AgInAl4Se8 (silver indium aluminum selenide) (C2) / r2SCAN+rVV10 / elastic tensor component C44 30.6 GPa / elastic tensor component C55 15.7 GPa / elastic tensor component C66 31.5 GPa / elastic tensor component C15 1.2 GPa / elastic tensor component C25 0.2 GPa / elastic tensor component C35 -1.0 GPa
InVBr2F (P4/mmm) / r2SCAN+U / V quadrupolar coupling constant CQ (absolute value) 9.64 MHz / highest ν_NQR(V) 2.06 MHz / EFG tensor eigenvalue Vzz for Br 14.7 ×10²¹ V/m² / Br quadrupolar asymmetry parameter ηQ 0.60 / Br quadrupolar coupling constant CQ (absolute value) 110 MHz / highest ν_NQR(Br) 58.0 MHz
MgHgSe2 (magnesium mercury selenide) (R3m) / r2SCAN+rVV10 / mean Bader atomic volume of magnesium 6.9 Å3 / mean Bader atomic volume of mercury 26.8 Å3 / mean Bader atomic volume of selenium 38.1 Å3
Sr2PtSn2 intermetallic (C2/m) / DFT-r2SCAN / D(EF) with spin-orbit interaction 0.45 per eV per atom
NaSr3OsO6 (sodium strontium osmium oxide) (R-3c) / DFT-r2SCAN / max. atomic-sphere spin moment ms 1.35 Bohr magnetons / mean spin splitting ⟨ΔEs⟩ of the filled bands (topmost 1 eV) 0.005 eV / average spin splitting in the lowest 1 eV of unoccupied states 0.009 eV / total energy of the lowest non-AM ordering minus that of the lowest AM ordering 11 meV per magnetic atom
Sc2Mg3Ag intermetallic (Pmm2) / DFT-r2SCAN / number of electrons in occupied 3d states per Sc atom 2.0 / scandium 3d band centre (filled states only, Fermi level at zero) -1.04 eV / number of electrons in occupied 4d states per Ag atom 9.8 / silver 4d band centre (filled states only, Fermi level at zero) -5.00 eV
Rb2In2SnO6 (rubidium indium tin oxide) (C2/m) / DFT-r2SCAN / mean net atomic charge of Rb from Bader analysis 0.86 e / mean net atomic charge of In from Bader analysis 1.90 e / mean net atomic charge of Sn from Bader analysis 2.47 e / mean net atomic charge of O from Bader analysis -1.33 e
CsNaSrCl4 (cesium sodium strontium chloride) (P2_1/m) / r2SCAN+rVV10 / calculated energy gap 5.39 eV
SrFe2(PO4)2·2H2O (C2/m) / DFT-HSE06 / magnitude of the largest Fe magnetic moment within atomic spheres 3.47 Bohr magnetons
Y6AuZn5 intermetallic (Cmmm) / DFT-r2SCAN / unscreened Drude plasma frequency ħω_p 3.35 eV / smallest eigenvalue of the unscreened plasma frequency tensor 3.14 eV / energy of the lowest plasmon mode 12.59 eV / solar absorptance of an opaque sample 47 % / T_lum (film thickness 10 nm) 29 % / hyperbolic bandwidth 0.00 eV
MgTiZn2 intermetallic (P4/mmm) / DFT-r2SCAN / absorption cross section per unit volume of a small sphere in water from 400 to 700 nm 11 μm²/μm³ / absorption cross section per unit volume of a small sphere in water from 700 to 1350 nm 5.6 μm²/μm³
NaInSe2 (sodium indium selenide) (R-3m) / DFT-r2SCAN / compression modulus 44 GPa